{"compound": "Cu3SnTe4", "space_group": "I-42m", "method": "PBEsol", "remark": "without LO-TO splitting", "highest zone-center phonon frequency [cm-1]": 193}
{"compound": "Pt4Pd3Si", "space_group": "I4/mmm", "system": "+1.12% shear strain between [110] and [001]", "method": "PET-OMat-S (machine-learned potential)", "remark": "without LO-TO splitting", "highest zone-center phonon frequency [cm-1]": 241}
{"compound": "ramsdellite titanium dioxide", "system": "+2.4% biaxial strain in the (100) plane, other dimensions held", "method": "r²SCAN", "remark": "without LO-TO splitting", "highest zone-center phonon frequency [cm-1]": 832, "observed": "unstrained TiO2 (rutile, P42/mnm): highest zone-centre phonon 826 cm⁻¹ (B2g, highest Raman-active mode)"}
{"compound": "tetragonal Ca4S3Se", "space_group": "P4/mmm", "system": "at 1.5 GPa", "method": "r²SCAN", "remark": "without LO-TO splitting", "highest zone-center phonon frequency [cm-1]": 291}
{"compound": "monoclinic Cu2Al2SeS3", "space_group": "C2", "system": "+2% uniaxial strain along [010], other dimensions held", "method": "r²SCAN", "remark": "without LO-TO splitting", "highest zone-center phonon frequency [cm-1]": 424}
{"compound": "monoclinic W2MoS6", "space_group": "Cm", "system": "+2.4% biaxial strain in the (001) plane", "method": "GFN1-xTB (tight binding)", "remark": "doubtful: it relaxed to a cell whose proportions differ from the given one's by over 8%; without LO-TO splitting", "highest zone-center phonon frequency [cm-1]": 429}
{"compound": "monoclinic SrCa3Ge4", "space_group": "Cm", "system": "-1% uniaxial strain along [100]", "method": "r²SCAN", "remark": "without LO-TO splitting", "highest zone-center phonon frequency [cm-1]": 212}
{"compound": "Ga4NP2Sb", "space_group": "R3m", "system": "on the lattice of Ga4NP2As", "method": "r²SCAN", "remark": "without LO-TO splitting", "highest zone-center phonon frequency [cm-1]": 657}
{"compound": "hexagonal ScCo3B2", "space_group": "P6/mmm", "system": "+3% uniaxial strain along [11-20]", "method": "HSE06", "remark": "without LO-TO splitting", "highest zone-center phonon frequency [cm-1]": 658}
{"compound": "orthorhombic MgScInAl", "space_group": "Pmmm", "method": "HSE12s", "remark": "without LO-TO splitting", "highest zone-center phonon frequency [cm-1]": 289}
{"compound": "hexagonal Zn4InGaO7", "space_group": "P63/mmc", "system": "-3.6% biaxial strain in the (11-20) plane", "method": "PBEsol", "remark": "without LO-TO splitting", "highest zone-center phonon frequency [cm-1]": 656}
{"compound": "Bi3AlO", "space_group": "Pm-3m", "method": "MACE-MPA-0 (machine-learned potential)", "remark": "without LO-TO splitting", "highest zone-center phonon frequency [cm-1]": 147}